{"formula": "wurtzite AlN", "sg": "P63mc", "case": "Co on Al's site, charge 0, spin 2, about Cs symmetry, nucleus: N with 3 Al at 1.88 to 1.91 Å and 1 Co at 1.93 Å, 1.93 Å from the atom with the most spin, mean of 3 alike", "xc": "DD-PBE0 on HSE06 geometries", "isotropic ¹⁴N hyperfine coupling a [MHz]": 5.44, "axial ¹⁴N hyperfine coupling b (A∥ = a + 2b) [MHz]": 1.46, "quadrupole coupling eQVzz/h of ¹⁴N [MHz]": 0.67, "net spin on the atom (in its Voronoi cell) [electrons]": 0.198}
{"formula": "wurtzite gallium mononitride", "sg": "#186", "case": "Ca–F defect pair (Ca_{Ga}–F_{N}), charge 0, spin 1/2, about C1 symmetry, nucleus: N with 4 Ga at 1.95 to 1.96 Å, 1.96 Å from the atom with the most spin", "xc": "HSE06 hybrid DFT", "remark": "this charge is never the stable one", "isotropic ¹⁴N hyperfine coupling a [MHz]": 18.9, "axial ¹⁴N hyperfine coupling b (A∥ = a + 2b) [MHz]": 2.18, "quadrupole coupling eQVzz/h of ¹⁴N [MHz]": 0.10, "field-gradient asymmetry η": 0.76, "net spin on the atom (in its Voronoi cell) [electrons]": 0.046, "net s spin on the atom (in its PAW sphere) [electrons]": 0.006}